Simulation summary

Formula; Symmetry; Case; Functional; Result
(001)-oriented Tc3Tl2S2 surface; C2/m, monoclinic; -; r2SCAN+rVV10; work function 4.62 eV
Cu2VO3(AsO4); Cm; -; r2SCAN+U; volume 12.4 Å³ per atom
chalcopyrite CuGaSe2; -; temperature: 300; DFT-r2SCAN; "lattice thermal conductivity in its best direction at 300 K by the Boltzmann equation in r2SCAN 8.70 W/(m K); mean lattice thermal conductivity with one isotope of each element at 300 K by the Boltzmann equation in r2SCAN 8.32 W/(m K); share of the heat-carrying phonons' scattering that is by four-phonon collisions at 300 K by the Boltzmann equation in r2SCAN 15.8 %; free path beyond which half of the heat is carried at 300 K by the Boltzmann equation in r2SCAN 287.4 nm; lattice thermal conductivity along a at 300 K by the Boltzmann equation in r2SCAN 8.02 W/(m K); lattice thermal conductivity along b at 300 K by the Boltzmann equation in r2SCAN 8.02 W/(m K)"
NdTmTe3; Pnma, orthorhombic; -; r2SCAN+rVV10; "lattice thermal conductivity along a at 300 K by the Boltzmann equation in r2SCAN 1.00 W/(m K); lattice thermal conductivity along b at 300 K by the Boltzmann equation in r2SCAN 1.35 W/(m K); lattice thermal conductivity along c at 300 K by the Boltzmann equation in r2SCAN 1.03 W/(m K); free path beyond which half of the heat is carried at 300 K by the Boltzmann equation in r2SCAN 11.2 nm; mean lattice thermal conductivity with one isotope of each element at 300 K by the Boltzmann equation in r2SCAN 1.13 W/(m K); share of the heat-carrying phonons' scattering that is by four-phonon collisions at 300 K by the Boltzmann equation in r2SCAN 5.3 %"